{"compound": "orthorhombic AgCd2CCl", "space_group": "Imma", "system": "Cm-type ordering", "method": "PBE+D3(BJ)", "remark": "doubtful: it includes the strain energy of another functional's geometry", "formation energy from the elements [eV atom⁻¹]": 0.23}
{"compound": "InB3P4", "space_group": "P-43m", "method": "DFT (PBE)", "formation energy from the elements [eV atom⁻¹]": 0.04}
{"compound": "tetragonal MnPt3", "space_group": "P4/mmm", "method": "SCAN", "remark": "not the ground state; doubtful: it includes the strain energy of another functional's geometry", "formation energy from the elements [eV atom⁻¹]": -0.57}
{"compound": "SnGeS2", "space_group": "P4/mmm", "method": "DFT (r2SCAN)", "formation energy from the elements [eV atom⁻¹]": -0.23}